Calculated properties

Formula & Symmetry & Functional & Result \\
\hline
KMgPO4·H2O & Pmn21 & r²SCAN & hole effective mass along c 14 m0; a-axis hole effective mass 19 m0; hole effective mass along the b axis 25 m0 \\
Ag2As2O7 & C2/m & r²SCAN & hole effective mass at 26° from the c* axis 1.4 m0; hole effective mass along the b axis 4.5 m0; effective mass of holes in the [10−1] direction 16 m0 \\
CoO4Sr2 & Cmce & r2SCAN+U & hole effective mass along the b axis 0.91 m0; hole effective mass along c 0.95 m0; a-axis hole effective mass 2.8 m0 \\
K2NpSe6Y2 & C2/m & r2SCAN+rVV10 & a-axis hole effective mass 3.0 m0; hole effective mass along the b axis 11 m0 \\
CsHoTe3Zn & Cmcm & r2SCAN+rVV10 & a-axis hole effective mass 0.18 m0; hole effective mass along c 1.2 m0; hole effective mass along the b axis 2.5 m0 \\
CmTeF & P4/nmm & r²SCAN & effective hole mass parallel to the ab plane 0.37 m0; hole effective mass along c 7.9 m0 \\
FeNpO5Sr & C2/c & r2SCAN+U & hole mass 18° off [101] 7.0 m0; hole effective mass along the b axis 8.6 m0; hole mass 8° off [10−1] 23 m0 \\
tungstia & Pm & r²SCAN & hole effective mass along the b axis 3.4 m0; hole mass 11° off [101] 4.4 m0; hole mass 8° off [10−1] 14 m0 \\
Bi3KMg4 & P4/mmm & r2SCAN+rVV10 & effective hole mass parallel to the ab plane 1.1 m0; hole effective mass along c 0.16 m0 \\
Li2O6UZr & R3 & r²SCAN & effective hole mass parallel to the ab plane 2.6 m0; hole effective mass along c 2.6 m0 \\
Br6Ca2Pu & R-3 & r2SCAN+rVV10 & hole effective mass along c 44 m0 \\
C5H7FO4 & P2_1/c & r2SCAN+rVV10 & hole effective mass along the b axis 15 m0; valence-band hole effective mass at an angle of 4° to a 18 m0 \\